First-principles data

compound & symmetry & functional & ΔH$_{mix}$ relative to Ca$_6$Pb$_2$NF (Fm$\bar{3}$m) and Ca$_6$Sn$_2$NF (Fm$\bar{3}$m) [meV per atom] \\
\hline
Ca$_6$SnPbNF & F$\bar{4}$3m & B3PW91 & 0.288 \\